Calculations on rhombohedral Ga2Al2BP5 [R3m] (biaxially strained by +0.5% in the (10-10) plane) with GFN1-xTB (tight binding) yield a strain energy E_s of 0.456 meV atom⁻¹ and a direction-averaged in-plane stress σ_ip (positive for tension) of 0.734 GPa.
Calculations on rhombohedral CdGa4P4Se [R3m] (uniaxially strained by -1% along [0001]) with MACE-MPA-0 (machine-learned potential) yield a strain energy E_s of 0.811 meV atom⁻¹ and a tension-positive uniaxial stress of -1.153 GPa.